{"formula": "amorphous SrTiO3", "case": "reaction Sr-O + NH3 → Sr-NH2 + H-O of one molecule with one Sr-O bond, at one 2.54 Å bond picked for a low transition state, with the attacked Sr bonded to 6 O, and the leaving O to 1 Ti and 3 Sr at angles of 98°, 109° and 133° to the bond", "xc": "r²SCAN+rVV10", "remark": "a learned potential made the glass; other bonds change too", "zero-point contribution to the precursor-state energy (referenced to the gas-phase molecule and pristine glass) [eV]": 0.15}
{"formula": "hydrogenated amorphous silicon, with 10% H (modelled as H12Si108)", "case": "reaction Si-H + NH3 → Si-NH2 + H2 of one molecule with one Si-H bond, at one 1.5 Å bond picked as typical, with the attacked Si bonded to H at 1.50, Si at 2.30, Si at 2.32 and Si at 2.32 Å, and the leaving H to 1 Si", "xc": "r²SCAN+rVV10", "remark": "a learned potential made the glass; other bonds change too; some cells of the glass have a lower form", "zero-point contribution to the precursor-state energy (referenced to the gas-phase molecule and pristine glass) [eV]": 0.11}
{"formula": "hydrogen-free silicon oxycarbide glass with 9 atomic percent carbon (simulated as Si42C10O64)", "case": "reaction Si-O + HBr → Si-Br + H-O of one molecule with one Si-O bond, site selected for a low-lying product state, Si–O distance 1.67 Å, first shell of 4 O for the attacked Si and 2 Si for the leaving O, Si–O–Si = 133°", "xc": "r²SCAN+rVV10", "remark": "the glass is a bond-switching model", "zero-point contribution to the precursor-state energy (referenced to the gas-phase molecule and pristine glass) [eV]": 0.05, "ZPE of the transition state minus that of the free gas and the empty glass [eV]": 0.02, "zero-point vibrational energy correction to the reaction energy (isolated molecule and bare glass as reactants) [eV]": 0.14}
{"formula": "ZrSiO4 in the amorphous state", "case": "reaction Si-O + H2 → Si-H + H-O of one molecule with one Si-O bond, attack at the Si of one SiO4 unit, 1.64 Å bond taken as typical, leaving O shared by 2 Si with a bridging angle of 120°", "xc": "r²SCAN+rVV10", "remark": "a learned potential made the glass", "zero-point contribution to the precursor-state energy (referenced to the gas-phase molecule and pristine glass) [eV]": 0.10}
{"formula": "amorphous Si4O5N2", "case": "reaction Si-O + HBr → Si-Br + H-O of one molecule with one Si-O bond, at one 1.61 Å bond picked as typical, with the attacked Si bonded to 3 O and 1 N, and the leaving O to 2 Si at an angle of 149° to the bond", "xc": "r²SCAN+rVV10", "remark": "a learned potential made the glass", "zero-point contribution to the precursor-state energy (referenced to the gas-phase molecule and pristine glass) [eV]": 0.07}
{"formula": "organosilicate glass (SiCOH) with CH3/Si = 1 (Si22C22O33H66 model)", "case": "reaction Si-CH3 + H2S → Si-SH + CH4 of one molecule with one Si-CH3 bond, single site chosen for a low-energy transition state: bond length 1.85 Å, Si under attack with 2 O and 2 C neighbors, departing C with 3 H and 1 Si neighbors and angles to the bond of 111°, 111° and 113°", "xc": "r²SCAN+rVV10", "remark": "the glass is a bond-switching model", "zero-point contribution to the precursor-state energy (referenced to the gas-phase molecule and pristine glass) [eV]": 0.06, "ZPE of the transition state minus that of the free gas and the empty glass [eV]": 0.02, "ZPVE correction to the reaction energy (free molecule and guest-free glass as reactants, by-product released to the gas phase) [eV]": 0.07}
{"formula": "amorphous La2O3", "case": "reaction La-O + H2 → La-H + H-O of one molecule with one La-O bond, at one 2.31 Å bond picked as typical, with the attacked La bonded to 5 O, and the leaving O to 4 La at angles of 98°, 103° and 124° to the bond", "xc": "r²SCAN+rVV10", "remark": "a learned potential made the glass; other bonds change too", "zero-point contribution to the precursor-state energy (referenced to the gas-phase molecule and pristine glass) [eV]": 0.18}